Calculated properties

With PBEsol, we obtain for the neutral zirconium vacancy (V_Zr) in Zr4As3 in No. 220 (28-atom simulation cell) a density of electronic states g(E) within roughly 0.4 eV on either side of the Fermi level of 0.554 states/eV per atom.
With v2-sregTM, we obtain for a neutral Nb vacancy (next to 4 Nb and 4 Ti) in TiNb3 in Fm-3m (32-atom cell) a density of electronic states g(E) within roughly 0.4 eV on either side of the Fermi level of 1.534 states/eV per atom.
Calculations on a neutral gold antisite on the copper site (Au_Cu) in AuCu2Sn3 in No. 194 (36-atom simulation cell) with SG4 yield a density of electronic states g(E) within roughly 0.4 eV on either side of the Fermi level of 0.318 states/eV per atom.
Calculations on Co3Si2Ge in P-3m1 with HSE12 yield a density of electronic states g(E) within roughly 0.4 eV on either side of the Fermi level of 0.129 states/eV per atom, a spin polarization near the Fermi level of 28.76 % and a largest local spin magnetic moment μ_spin of 1.092 μ_B.